At the PBEsol ΔSCF on r2SCAN+rVV10 geometries level, a surface W atom (bonded to 10 W, and to C of the adsorbate; 0.1 Å above the adsorbate-free surface's top heavy atom; one of 3 alike) beside reacted CoCp(CO)2 (split into C6H5CoO (on W) and CO (on W)) on clean W(110) (coverage 0.88 per nm²) (remark: its lab check passed, but had no case like this; other products may be lower) shows a core-level W 4f7/2 binding energy (from the Fermi level, calibrated to one measured line) of 31.01 eV and a core-level W 4f7/2 binding-energy shift (relative to the substrate's own line) of -0.38 eV.